{"formula": "a-InGaZnO4 obtained at a quenching rate of 3 K ps⁻¹", "case": "Ga atom (bonded to 4 O; 2.79 Å from the defect) at interstitial H (charge -1; as a hydroxyl; nearest metals Ga at 2.4 Å, Ga at 2.5 Å, Zn at 2.5 Å, Ga at 2.8 Å and In at 2.8 Å)", "xc": "r²SCAN", "remark": "such values missed their lab check; a learned potential made the glass; the structure isn't a minimum in HSE06; metals trap two of the electrons, and in HSE06 such forms are almost never as stable as charge +1; includes a lasting rearrangement of the glass", "C_Q(⁷¹Ga) [MHz]": -18.7, "ηQ": 0.74}